compound  case  functional  remark  result
H_i in the interfacial region of GeO₂ on Ge(001)  0.8 Å into the amorphous GeO2 from interface 1, bonded to 1 O at charge +1, bonded to 1 O at charge -1  HSE06 hybrid DFT  one site in one model; one charge is only metastable; the H stays a proton, with its electrons on the stack's own atoms; this method missed its lab check  Et − Ev (+1/0), Ge 0.86 eV; EC − Et (+1/0, Ge) -0.19 eV; +1/0 CTL referenced to the VBM of amorphous GeO₂ 4.39 eV; E_CBM(a-GeO₂) − ε(+1/0) 0.80 eV
Ge dangling bond (backed by two Ge and one O) with B in place of the Ge near the interface of Al2O3 on Ge(001)  0.8 Å into the Ge from interface 1, the upper (001) face of Ge against Al2O3  HISS  one site in one model; the defect moves or rebonds away from this site; the same calculation in HSE06 missed its lab check  Et − Ev (0/-1), Ge 0.59 eV; Et − Ev (-1/-2), Ge 0.87 eV